Computed values

DFT-LDA gives a V$_{Sr}^{0}$ center (site 2 of 2) in Sr$_3$Ti$_2$SnO$_9$ (space group No. 164) (30-atom cell, from the pure elements) (remark: doubtful: it includes the strain energy of another functional's geometry) a defect formation enthalpy ΔH$_f$ of 9.45 eV.